compound  symmetry  functional  DOS within ~0.2 eV of E_F [states/eV per atom]  average electron speed at the Fermi level [10⁵ m/s]  spin polarisation of the electronic states near the Fermi level [%]  C11 [GPa]  C12 [GPa]  C44 [GPa]
VAu3 intermetallic  Pm-3m  LDA  0.940  2.791  39.64  194.8  171.8  43.35